Simulation summary

clean NiSi(010) surface (indexed in Pnma with b as the shortest axis), surface Si atom (bonded to 4 Ni and Si, and to O of the adsorbate; level with the adsorbate-free surface's top heavy atom) beside reacted WOCl4 (split into Cl3OW (on Ni and Si) and Cl (on Si)), surface coverage 0.89 nm⁻² by r²SCAN ΔSCF on r²SCAN+rVV10 geometries (remark: its lab check passed, but had no case like this; the thin slab distorts; the surface is metastable, as it has a lower form; other products may be lower) -> Si 2p3/2 binding energy (referenced to the Fermi level, calibrated to one measured line) 99.87 eV, Si 2p3/2 core-level shift with respect to the substrate line 0.31 eV, initial-state part of BE(Si 2p3/2) − BE(substrate Si 2p3/2) 0.11 eV, Si 2p3/2 final-state shift vs. the substrate line 0.20 eV
an O vacancy near the interface of amorphous SiO2 on amorphous InGaZnO4 (model 2), 0.5 Å into the amorphous InGaZnO4 from interface 2 by HISS (remark: one site in one model; one charge is only metastable; the defect moves or rebonds away from this site; a lower structure may be missing; the same calculation in HSE06 missed its lab check) -> (+2/+1) charge transition level above the VBM of amorphous InGaZnO$_4$ 5.05 eV
Mo(110), with half a layer of O in threefold hollows (2×1), surface Mo atom (bonded to 2 O and 10 Mo, and to O of the adsorbate; 1.1 Å below the adsorbate-free surface's top heavy atom) beside reacted N2O (split into N2 (on Mo) and O (on Mo)), coverage 0.89 per nm² by r²SCAN on r²SCAN+rVV10 geometries (remark: other products may be lower) -> initial-state Bader charge of Mo (no core hole) 0.95 e, final-state Bader charge of Mo, including the core-hole charge 0.49 e
silanol-terminated alpha-cristobalite SiO$_2$ (101) surface, 4.9 OH nm⁻², all single silanols, etch step (*O)3Si(OH) + HF(g) + HF(g) → (*O)3SiF + HF(g) + H2O(g) (HF replacing OH, with a second HF as the proton's relay), surface unit cell of 1.63 nm² by r²SCAN+rVV10 (remark: not checked against measurements) -> coadsorption energy of the two molecules before reaction (negative = bound) -1.17 eV, reaction energy from the separated reactants to the separated products -0.34 eV, final-state energy before desorption, relative to the separated reactants -1.76 eV, ΔE$_{des}$ for both gaseous products 1.42 eV
indium(III) nitride (InN) (P6$_3$mc), interstitial H at the inversion domain boundary of the type IDB* on (10-10), q = +1 by PBEsol on r²SCAN geometries (remark: not checked against measurements) -> segregation energy at the lowest-energy site in the fault (negative = bound) -0.453 eV
amorphous TiO$_2$ with 4.1×10¹⁴ OH/cm², reaction O-H* + Ru(tmm)(CO)3 → O-Ru(CO)3(tmm·H)* (Ru(tmm)(CO)3 = tricarbonyl(trimethylenemethane)ruthenium) at a full inhibitor layer of trimethoxy(propyl)silane (bound by Si(nPr)(OMe)3 + H* → SiC5H13O2* + CH4O; 2.0 per nm²), 1.46 nm² supercell, gas pressure 10 Pa by transition-state theory on r²SCAN+rVV10 (remark: not checked against measurements; one patch of a glass that a learned potential made; the product can fall back, so it assumes a further step that takes 1 s; with estimated vibrations) -> log₁₀ of the net reaction rate per surface site (s⁻¹) at 150 °C, side reactions ignored -19.0, log₁₀ of the net reaction rate per surface site (s⁻¹) at 250 °C, side reactions ignored -15.6, log₁₀ of the net reaction rate per surface site (s⁻¹) at 350 °C, side reactions ignored -14.7
gaseous AsCl2(NEt2), name: dichloro(diethylamino)arsine by ωB97M-V without VV10//ωB97X-D3(BJ) -> μ 3.39 D
an extra In atom in organosilicate glass (SiCOH) with one methyl group to three Si, mean over cells' lowest sites by r²SCAN+rVV10 on r²SCAN geometries (remark: not checked against measurements; the glass is a bond-switching model) -> E(+/0) - E$_{VBM}$ 4.46 eV
bare (110) face of RuAl, reacted AlHMe2 (split into C2H6Al (on Ru) and H (on Ru)), surface coverage 1.00 nm⁻² by r²SCAN on r²SCAN+rVV10 geometries (remark: other products may be lower) -> work function after adsorption 4.44 eV
an isolated pair of neutral Y and Te atoms, lowest electronic state found, spin-unrestricted by scalar-relativistic r²SCAN -> ⟨S²⟩ at 2.4 Å 0.75
the reaction chain-C6* → 2 CCC* on Rh(111), chain-C6: a chain of bare carbon atoms by RPBE//rev-vdW-DF2 (remark: the surface itself rearranges) -> E$_{TS}$ − E$_{IS}$, with the adsorbed reactant as initial state 1.57 eV
beta-trisilicon tetranitride, $\mathrm{C_{Si}}$–$\mathrm{P_{Si}}$ center, lowest-energy structure taken separately for each charge by HSE06 (remark: not checked against measurements) -> relaxation volume (charge state -1, electron reservoir at the VBM) -5.5 Å^3, relaxation volume at charge -1, Fermi level at the bottom of the conduction band -7.7 Å^3, biaxial strain coefficient of the formation energy ((001) plane, tensile strain positive) in charge state -1, Fermi energy at the valence-band maximum 217 meV/%, strain derivative of the defect formation energy for uniaxial stress along [100] (tensile strain positive), charge state -1, E$_F$ at the VBM, minimum over defect orientations 48 meV/%, max. dE_f/dε over orientations (uniaxial stress ∥ [100], tensile ε > 0, q = -1, E$_F$ = E$_{VBM}$) 90 meV/%
orthorhombic perovskite lead zirconium oxide (Pbam), $\mathrm{Mg_{Zr}}$, growth conditions chosen to minimise the dopant's formation energy, chemical potentials of -4.85 eV (Mg) and -9.04 eV (Zr) referenced to the elements by r²SCAN with HSE06 band edges (remark: not checked against measurements) -> formation energy at the VBM for charge state -2 3.47 eV, defect formation energy at mid-gap -0.39 eV
Gd/Nb co-substituted Pca2₁ HfO$_2$ (Gd on 6.25% of cation sites, Nb on 6.25% of cation sites), unstressed, one Hf$_{28}$Gd$_2$Nb$_2$O$_{64}$ SQS, uniform polarization inversion, SA-type oxygen displacement across the cation planes, Pbcm structure on the path by r2SCAN (remark: the same calculation in r2SCAN+rVV10 missed its lab check; real films switch at far lower fields) -> intrinsic E$_c$ from the steepest slope of the path (forward) 18.1 MV/cm, homogeneous-switching coercive field from the path's steepest slope, backward 17.8 MV/cm
GaN (F-43m), slip by 1/2[1-10] on (111), in the glide set by r2SCAN (remark: not checked against measurements) -> unstable stacking-fault energy, also relaxed sideways 1842 mJ/m², u$_{max}$/u$_{slip}$ on the γ-line, relaxed both normal to the plane and sideways 0.25
elemental silver (Ag) (Fm$\bar{3}$m), Cd on Ag's site at the intrinsic stacking fault on (111) by r²SCAN (VASP) -> relaxation volume far from the fault 2.7 Å^3
S-site N$_2$ substitutional in a freestanding trigonal-prismatic (2H) WS$_2$ monolayer by r²SCAN+rVV10+SOC (remark: the same atoms are lower as another defect; such values missed their lab check) -> E(+/0) - E$_{VBM}$ -0.24 eV, E$_{CBM}$ - E(+/0) 1.95 eV, CTL (+1/0) w.r.t. vacuum -5.96 eV, E(0/-) - E$_{VBM}$ 1.85 eV, E$_{CBM}$ - E(0/-) -0.14 eV, CTL (0/-1) w.r.t. vacuum -3.87 eV
W on S's site in free-standing monolayer WSSe (Janus 2H) by HSE06 (remark: such values missed their lab check) -> E(0/-) - E$_{VBM}$ 1.83 eV, E$_{CBM}$ - E(0/-) 0.41 eV, CTL (0/-1) w.r.t. vacuum -3.99 eV
gaseous BF3(OH2), name: aquatrifluoroboron by ωB97X-D3(BJ) -> Hirshfeld charge on B 0.29 e, min. signed Hirshfeld charge on one F atom -0.20 e, highest q$_{Hirshfeld}$ among the F atoms -0.19 e, Hirshfeld charge on the aqua ligand 0.30 e
bare, unpassivated (001) surface of the monoclinic polymorph of HfO$_2$, W atom (in F5W; bonded to 5 F, and to O of the surface) of reacted WF6 (split into F5OW (with O from the slab, on Hf) and F (on Hf)), surface coverage 0.95 nm⁻² by r²SCAN on r²SCAN+rVV10 geometries (remark: the surface is metastable, as it has a lower form; other products may be lower; less sure, as electrons probably drifted into a level that the hole pulls down) -> final-state Bader charge of W, including the core-hole charge 3.00 e, adsorbate Bader electron gain in the core-hole state (overstates charge transfer) 0.85
short-circuited TaC(111)/Pca2_1-ZrO$_2$(001)/TaC(111) heterostructure with each electrode terminated by its Ta plane, 8 cation layers thick, rock-salt TaC strained to match the film, abrupt interfaces, single domain, polarization referenced to cubic fluorite, layers numbered from the interface the polarization points away from by r²SCAN+rVV10 (remark: not checked against measurements) -> average cation Bader charge in cation layer 1 2.36 e, average cation Bader charge in cation layer 2 2.67 e, average cation Bader charge in cation layer 3 2.68 e, average cation Bader charge in cation layer 4 2.68 e, average cation Bader charge in cation layer 5 2.68 e, average cation Bader charge in cation layer 6 2.68 e
2H-tungsten(IV) selenide (P6$_3$/mmc), $\mathrm{Mn_{i}}$ by r²SCAN+rVV10 with HSE06 band edges (remark: a lower state may be missing; a further charge may be stable) -> most positive stable charge state 2 e
GaAs:Sn (F-43m, [Sn] = 1.4×10²¹ cm⁻³, 6.25% of the Ga sublattice), neutral dopants arranged periodically, fixed undoped r2SCAN cell, without spin-orbit interaction by r2SCAN (remark: not checked against measurements) -> ΔE$_V$ on doping (host-core aligned) -0.073 eV, fraction of spectral weight preserved at the valence band edge 99 %, Sn character at the top of the valence band 1.7 %, CBM shift upon doping, with host-core alignment -0.118 eV, Bloch character retained by the conduction band edge 98 %, tin character of the conduction band edge 4.8 %
CaPdIn (Pnma), r²SCAN meta-GGA geometry, axes labelled c, a, b from longest to shortest by PBEsol + Boltzmann transport with a constant mean free path (remark: the same calculation in r2SCAN missed its lab check; a component's sign depends on the scattering that is assumed; so anisotropic that a polycrystal's value can lie far from the mean) -> 295 K ordinary Hall coeff. (low field, B along a, − for electrons, + for holes) 3.55 ×10⁻¹⁰ m³/C, ordinary Hall coefficient for B ∥ b and ω$_{cτ}$ ≪ 1 at 295 K (R$_H$ < 0 for electrons) -0.259 ×10⁻¹⁰ m³/C, R$_H$ (ordinary, B → 0, B ∥ c, T = 295 K, negative if electron-like) 2.33 ×10⁻¹⁰ m³/C, directionally averaged low-field Hall coefficient R$_0$ at T = 295 K 1.87 ×10⁻¹⁰ m³/C
gallium(III) arsenide (GaAs) (F$\bar{4}$3m), Si on As's site at the As core of the 30° Shockley partial, Burgers vector 1/6⟨112⟩, line along ⟨110⟩, glide plane (111), core structure: glide set, with its core atoms paired along the line, one defect per 16.0 Å of line by r2SCAN -> nearest-neighbor distance of Si at the dislocation core, charge state -1 2.34 angstrom, q_Löwdin(Si) at the dislocation core, defect charge q = -1 0.05 e, core-centre distance of the minimum-energy site, charge -1 1.0 angstrom, excess Voronoi volume of its most stable site in the clean dislocation core, for charge state -1 5.3 %
indium gallium zinc oxide (InGaZnO$_4$) (P2/m), $\mathrm{Al_{Ga}}$–$\mathrm{Va_{In}}$ center, Ga and Zn ordered in rows, charge -3, on the In site with 6 O at 2.15 to 2.21 Å, atom: Al with 5 O at 1.78 to 2.13 Å, part of the defect by HSE06 ΔSCF on r²SCAN geometries (remark: such values missed their lab check, which had only other elements) -> Al 2p XPS chemical shift vs. Al on the Ga site (q = 0) -0.97 eV
gaseous Si(OMe), name: methoxosilicon by ωB97M-V//ωB97X-D3(BJ) -> Si 3p AO contribution to the ionized MO (vertical ionization) 92 %, O 2p AO contribution to the ionized MO (vertical ionization) 4 %, r$_{rms}$ of the orbital vacated on vertical ionisation 1.7 angstrom
clean Si-Co-Si trilayer-terminated CoSi$_2$(111), surface Co atom (bonded to 7 Si, and to Si of the adsorbate; 0.4 Å below the adsorbate-free surface's top heavy atom) beside reacted SiCl4 (split into Cl2Si (on Co) and 2 × Cl (on Co and Si)), surface coverage 0.91 nm⁻² by r²SCAN on r²SCAN+rVV10 geometries (remark: other products may be lower) -> initial-state Bader charge of Co (no core hole) -1.14 e, final-state Bader charge of Co, including the core-hole charge -0.81 e
monoclinic ZrO2 (P21/c), interstitial Zr, charge -1, spin 1/2, about C1 symmetry, nucleus: Zr with 7 O at 2.14 to 2.31 Å and 1 Zr at 2.67 Å, with the most spin by r²SCAN on HSE06 geometries (remark: not checked against measurements) -> quadrupolar coupling constant of ⁹¹Zr 28.8 MHz
F on O's site in amorphous In-Ga oxide (In:Ga = 1:5) by HSE06 (relaxed in HSE06) (remark: a learned potential made the glass; not checked against measurements; some of its traps are shallow in r2SCAN, and may ionise in a larger cell) -> spread (1σ) of the +1/-1 defect transition level over sites 0.27 eV
NiO(tmeda) adsorbed on Ni(111), tmeda: tetramethylethylenediamine by rev-vdW-DF2 -> net QTAIM charge on the adsorbate -0.17 e, ΔΦ (after minus before adsorption) at one adsorbate per 1.32 nm² -1.99 eV, top harmonic vibrational frequency of the adsorbed species 3046 cm⁻¹
the gas-phase dissociative ionization e⁻ + RhCp(CO)2 → Rh(CO)2 + Cp⁺ + 2 e⁻ by ωB97M-V//ωB97X-D3(BJ) (remark: not checked against measurements) -> 0 K thermochemical limit for the reaction 12.05 eV